Computed values

β-trigermanium tetranitride (P63/m, hexagonal), (0001)-oriented surface, 6.2 Å thick film by PBE+D3 (remark: doubtful: it includes the strain energy of another functional's geometry) → surface energy σ 2.07 J/m2
Sn3PtTe8 (P-3m1) by r2SCAN → electronic density of states near the Fermi level (within about 0.4 eV) 0.470 states/eV per atom
tungsten(IV) sulfide (WS2) (P63/mmc, hexagonal), 2D slab, 3 ML by PBE → average electron effective mass 0.57 m0
ordered Si1.5Ge0.5C (Imm2, orthorhombic) by SevenNet-l3i5 (machine-learned potential) → K0 118 GPa
NbW2S6 (Cm, monoclinic), 2D slab, 1-layer-thick film by r²SCAN+rVV10 → electronic density of states near the Fermi level (within about 0.2 eV) 0.335 states/eV per atom
Hg3ZnCdSeTe4 (Cm) by r2SCAN → volume 32.7 Å³ per atom
AlVSe2S2 (Pm, monoclinic), 2D slab, 2 ML by LDA (remark: doubtful) → E_vac − EF 5.75 eV
Ga2AlNP2 (Imm2, orthorhombic), (100)-oriented surface, 3.6 Å thick film by PBE0@PBE → IP 6.16 eV
ordered Sc0.5Al0.5N (P4/mmm, tetragonal), (110)-oriented surface, 8.7 Å thick film by r2SCAN (remark: doubtful: it includes the strain energy of another functional's geometry) → surface energy σ 1.13 J/m2
ordered MoSe1.5Te0.5 (P3m1, trigonal), Sb-for-Mo substitution (next to 3 Se and 3 Te), 1 out of 8 by LDA (remark: doubtful: it includes the strain energy of another functional's geometry) → energy of substitution 3.98 eV
Ti7WC4 (R3m, rhombohedral), Cl-for-C substitution (next to 6 Ti), 1 out of 8 by r2SCAN → electronic density of states near the Fermi level (within about 0.4 eV) 0.701 states/eV per atom
argentic oxide (AgO) (P42/mmc, tetragonal), neutral O monovacancy, 32-site supercell by PBEsol → electronic density of states near the Fermi level (within about 0.4 eV) 0.428 states/eV per atom
MoN (P63/mmc), V substituting for Mo (site 1 of 2), 1 in 16 by PBE → electronic density of states near the Fermi level (within about 0.4 eV) 0.409 states/eV per atom
Ru3Pt (Pm-3m, cubic) by PBEsol → heat of formation 0.06 eV/atom
inverse Heusler Mn2CoAl (F-43m, cubic), (110)-oriented surface, 4.0 Å thick film by PBE → E_vac − EF 3.98 eV
ZnO, (10-10) film, about 8 Å thick, with S for the outermost O by PBE+D4 (remark: doubtful) → E_vac − EF 4.97 eV
thortveitite-type cadmium diarsenate (C2/m, monoclinic), (110)-oriented surface, 16.7 Å thick film by PBE+D3 → IP 7.24 eV
zinc tin trioxide (ZnSnO3) (C2/m, monoclinic), (001)-oriented surface, 15.1 Å thick film by PBEsol → average distance from each atom to its closest neighbor 1.968 Å, distance between the top and bottom atomic planes of the slab 14.34 Å, minimum interatomic distance 1.872 Å
In4GaPAs4 (R3m) by SevenNet-l3i5 (machine-learned potential) → G_VRH 24.21 GPa, Young's modulus E in the Hill approximation 62.74 GPa, C11 86.09 GPa, C12 35.01 GPa, C13 31.49 GPa, C33 92.67 GPa
HfSSe, neutral Hf vacancy in a sheet, 36-atom cell by PBE → calculated width of the largest electronic gap close to EF 0.844 eV, calculated HOMO-LUMO gap 0.065 eV
disilicon dinitride oxide (Si2N2O), film, in (110) orientation,, thickness t ≈ 14 Å by r2SCAN → EA 2.61 eV
ReSTe (F-43m, cubic) by HSE06 → calculated Eg^dir 1.149 eV
Al12As9Sb2P (Pm, monoclinic) by PET-MAD-S 1.6 (machine-learned potential) → K0 65 GPa
RuVO4 (Cmmm, orthorhombic), (100)-oriented surface, 13.0 Å thick film by PBE → E_vac − EF 5.40 eV
W2MoCrC4 (Pmm2, orthorhombic), Re-for-W substitution (site 1 of 2), 25% Re substitution by LDA → electronic density of states near the Fermi level (within about 0.4 eV) 0.217 states/eV per atom
rutile-type zirconium(IV) oxide, (001)-oriented surface, 8.1 Å thick film by PBEsol → average distance from each atom to its closest neighbor 2.006 Å, distance between the top and bottom atomic planes of the slab 6.428 Å, minimum interatomic distance 1.954 Å
lead monoselenide (PbSe) (Cmcm, orthorhombic), 2D slab, 4 ML by PBE0@PBE → calculated band-gap energy 1.97 eV [expt.: bulk PbSe (cubic, Fm-3m): band gap 0.28 eV]
Si3H, 2D slab by HSE06 → calculated band-gap energy 1.79 eV
rutile germanium(IV) oxide (P42/mnm, tetragonal), (110)-oriented surface, 6.3 Å thick film by PBE → average distance from each atom to its closest neighbor 1.840 Å, distance between the top and bottom atomic planes of the slab 5.913 Å, minimum interatomic distance 1.804 Å
WMoSe3Te (P3m1, trigonal), neutral Se-on-Te antisite (next to 3 W), 36-atom simulation cell, with respect to the elemental phases by rSCAN (remark: doubtful: it includes the strain energy of another functional's geometry) → formation enthalpy -1.01 eV
B1 caesium chloride, (110)-oriented surface, 7.3 Å thick film by r²SCAN+rVV10 → EA 0.96 eV
MnFe3 (R-3m), (11-20) surface, 6.0 Å film by PBEsol (remark: doubtful) → E_vac − EF 4.51 eV